When the (11-20) surface of layered hexagonal AlN in P63/mmc (9.9 Å film) is calculated with GGA-PBEsol, the surface energy is 2.14 J/m².
We ran LDA on the (100) face of GaTiSb in Fdd2, No. 43 (7.9 Å film) and found that its density of states within about 0.2 eV of the Fermi level is 0.848 states/eV per atom.
When Sn substituting for Ga in GaSb in I-4m2 (25% Sn) is calculated with PBE+D3, the density of states within about 0.4 eV of the Fermi level is 0.442 states/eV per atom.
When HfZrTiN3 in Imm2 is calculated with PET-MAD-S 1.6 (machine-learned potential), the bulk modulus is 224 GPa.
When the (010) surface of AgAl3 in R-3m (8.7 Å film) is calculated with r²SCAN, the density of states within about 0.2 eV of the Fermi level is 0.345 states/eV per atom.
When a neutral missing Si atom (v_Si) in a sheet of Pb3SiC2 (24-atom cell) is calculated with RPBE (remark: doubtful), the work function is 4.12 eV.
When Sb substituting for Ge (site 1 of 7) in SnGe7C4 in Cm (1 in 21) is calculated with r²SCAN+D3(BJ), the density of states within about 0.4 eV of the Fermi level is 0.090 states/eV per atom.
We ran PET-MAD-S 1.6 (machine-learned potential) on Ge at the Al position (Ge_Al) (site 2 of 5) in Al10WNb in P312, No. 149 (1 in 30) and found that its substitution energy is 0.71 eV.